Calculations on RbK2SnBS5 [Cm] with r²SCAN+rVV10 yield a D_calc of 2.61 g cm⁻³, a decomposition energy (negative if stable) of 47 meV/atom and a cohesive energy Ec of 3.81 eV/atom. With r²SCAN+rVV10, we obtain for KInGe4Se10 [I-4] a net magnetization of 0.00 Bohr magnetons per atom.